formula & space group & case & method & remark & calculated band gap [eV] \\
\hline
GaNbF$_{6}$ & P312, No. 149 & -0.8% biaxial strain in the (0001) plane & r2SCAN meta-GGA & doubtful: it relaxed to a cell whose proportions differ from the given one's by over 8% & 3.49 \\
InAl3P2SbAs & Amm2 & at 4.5 GPa & HSE06 hybrid DFT & - & 0.42 \\
ordered CaSe$_{0.5}$Te$_{0.5}$ & R$\bar{3}$m, No. 166 & - & rSCAN & - & 1.93 \\
AgCs$_{2}$Br & P4/mmm, No. 123 & - & GW (G0W0@r2SCAN) & - & 2.06 \\